compound	space group	system	method	remark	result
Na6CS	P-6m2	-	DFT (LDA)	-	DOS within ~0.2 eV of EF 0.184 states/eV per atom
V2CaO6	C2/m	at 3 GPa	DFT-PBE	-	lowest ω_opt(Γ) (< 0 if imaginary) 96.40 1/cm; relative permittivity εr (electronic contribution, averaged over directions) 4.315; static refractive index n(0) averaged over directions 2.077
Al5GaN6	Amm2	-	PET-MAD-S 1.6 (machine-learned potential)	-	bulk modulus B 205 GPa
Ni3Co3FePt	P4mm	(001)-plane biaxial strain: -1%	PET-OMat-S (machine-learned potential)	-	volume per atom 11.5 Å³ per atom
rock-salt SnSb	Fm-3m	-	DFT-r2SCAN	-	DOS within ~0.2 eV of EF 0.401 states/eV per atom; avg. Fermi velocity vF 14.10 10⁵ m/s; Voigt–Reuss–Hill shear modulus 30.49 GPa; polycrystalline Young's modulus (Hill) 77.70 GPa; elastic constant C11 128.5 GPa; elastic constant C12 21.82 GPa
Zr2HfO6	C2	uniaxial [100] strain of -2.4%	DFT-PBEsol	-	energy relative to the unstrained structure 1.752 meV/atom; axial stress under uniaxial loading (tensile positive) -0.857 GPa
LiTi	P4/nmm	-	DFT-r2SCAN	-	DOS within ~0.2 eV of EF 0.805 states/eV per atom
SnNbSr2O6	P4/m	-	MACE-MPA-0 (machine-learned potential)	-	ΔHf -2.63 eV atom⁻¹
FeB-type YPt	Pnma	-	WC+SOC	-	DOS within ~0.2 eV of EF 0.599 states/eV per atom
Al5Cu3	Pmm2	-2.25% strain along the [001] axis, no transverse cell relaxation	DFT-PBE	-	DOS within ~0.2 eV of EF 0.334 states/eV per atom; axial stress under uniaxial loading (tensile positive) -3.567 GPa
NbHfGe2O8	P-4m2	at 1.5 GPa	DFT-PBE	-	volume per atom 10.8 Å³ per atom
CdLi3	Fm-3m	-	DFT-PBEsol	-	volume per atom 17.8 Å³ per atom
ordered WS0.25Se1.75	P3m1	-	PBE+D3(BJ)	-	lattice constant a 3.264 Å; c-axis lattice parameter 25.42 Å; density ρ 9.348 g/cc; mean nearest-neighbour distance 2.515 Å; minimum distance from Se to its nearest neighbors 2.533 Å; maximum distance from Se to its first-shell neighbors 2.540 Å
ZrOS	F-43m	-	GW (G0W0 from PBE)	-	calculated minimum vertical band gap 2.078 eV
ordered Sc0.5Ga0.5N	P3m1	(11-20)-plane biaxial strain: +4.5%	HSEsol	-	calculated E_gap 2.84 eV
Nb2SrC2	P2/m	(010)-plane biaxial strain: +1%	DFT-r2SCAN	-	maximum distance from C to its first-shell neighbors 2.175 Å; out-of-plane strain normal to (010) -0.574 %
SnCdMgGeO6	R3	-	DFT-PBEsol	-	volume per atom 11.0 Å³ per atom
NiCrO4	Cmcm	-1% uniaxial strain along [100]	CHGNet 0.3.0 (machine-learned potential)	-	energy relative to the unstrained structure 0.338 meV/atom; axial stress under uniaxial loading (tensile positive) -0.890 GPa
ordered Ge0.5Si0.5O2	P-421m	-	HSE06@PBE	-	calculated E_gap 4.55 eV
In4Te2SeS	P3m1	-	PET-MAD-S 1.6+D3(BJ) (machine-learned potential)	-	lowest ω_opt(Γ) (< 0 if imaginary) 19.01 1/cm
ordered Hf0.5Ti0.5Se2	P-4m2	-	MACE-MPA-0 (machine-learned potential)	-	volume per atom 22.8 Å³ per atom
Zr2EuBaO6	P4/mmm	-	PBE+U	-	lattice constant a 4.201 Å; c-axis lattice parameter 8.400 Å
Cd2HgTe3	I-4m2	-	PET-OMAD-S (machine-learned potential)	without LO-TO splitting	maximum zone-center phonon frequency (no LO-TO splitting) 147 1/cm
AuPtFe6	P4/mmm	-	DFT-PBEsol	-	lattice constant a 3.698 Å; c-axis lattice parameter 7.376 Å; density ρ 11.97 g/cc; mean nearest-neighbour distance 2.599 Å; minimum distance from Au to its nearest neighbors 2.615 Å; maximum distance from Au to its first-shell neighbors 2.629 Å